Calculated properties

Calculations on Sc4PS4 (I4/m) with LDA yield a density of states within about 0.2 eV of the Fermi energy of 0.290 states/eV per atom. With BEEF-vdW, we obtain for Rb (Fddd) a density of states within about 0.2 eV of the Fermi energy of 0.909 states/eV per atom, a Fermi velocity averaged over the Fermi surface of 6.248 10⁵ m/s and an energy relative to bcc of 58.78 meV atom⁻¹. Calculations on SnSiC (P-3m1) (+3% uniaxial strain along [1-100]) with r²SCAN yield a density of states within about 0.2 eV of the Fermi energy of 0.076 states/eV per atom, a strain energy of 9.276 meV atom⁻¹ and an axial stress under uniaxial loading (tensile positive) of 5.384 GPa. Calculations on TiVGe (I4/mmm) (+1% uniaxial strain along [100], other dimensions held) with HSEsol yield a density of states within about 0.2 eV of the Fermi energy of 0.405 states/eV per atom, a strain energy of 1.035 meV atom⁻¹ and an axial stress under uniaxial loading (tensile positive) of 1.995 GPa. Calculations on Ta4VC2N3 (P3m1) with PBEsol+SOC yield a density of states within about 0.2 eV of the Fermi energy of 0.483 states/eV per atom. Calculations on BePbSb2 (I-42d) (+2% biaxial (100) strain at constant perpendicular cell length) with r2SCAN+D3(BJ) yield a density of states within about 0.2 eV of the Fermi energy of 0.101 states/eV per atom, a strain energy of 7.453 meV atom⁻¹ and an average in-plane normal stress (+ tensile, − compressive) of 2.010 GPa. Calculations on FrNiH (Cmcm) with r²SCAN yield a density of states within about 0.2 eV of the Fermi energy of 0.359 states/eV per atom. With r²SCAN, we obtain for PdAuCuSn2 (P3m1) a density of states within about 0.2 eV of the Fermi energy of 0.307 states/eV per atom, an orientationally averaged unscreened plasma frequency of 6.022 eV, an ab-plane unscreened plasma frequency of 6.577 eV, an intraband plasma frequency ω_p (E ∥ c) of 4.719 eV, a directionally averaged resistivity–mean free path product of 13.39 10⁻¹⁶ Ω m² and an ab-plane ρ × λ of 11.58 10⁻¹⁶ Ω m².